Simulation summary

## amorphous SiO2 surface with an OH density of 4.1 nm⁻², reaction [C5H9O2]* + Hf(NMe2)4 → NMe2* + [C5H9O2]Hf(NMe2)3 (Hf(NMe2)4 = tetrakis(dimethylamido)hafnium) at a full inhibitor layer of pivalic acid (bound by tBuCOOH + OH* → C5H9O2* + H2O; 2.8 per nm²), less one molecule per cell,, supercell area 1.45 nm², p_gas = 10 Pa
transition-state theory on ωB97M-V//r2SCAN+rVV10 results
remark: not checked against measurements; an unconfirmed saddle; one patch of a glass that a learned potential made; the separated products may be too high; the slab has a lower form; with estimated vibrations
log10 of the site-normalised net rate (s⁻¹) at 150 °C, parallel reactions not considered: -6.3
log10 of the site-normalised net rate (s⁻¹) at 250 °C, parallel reactions not considered: -6.1
log10 of the site-normalised net rate (s⁻¹) at 350 °C, parallel reactions not considered: -6.0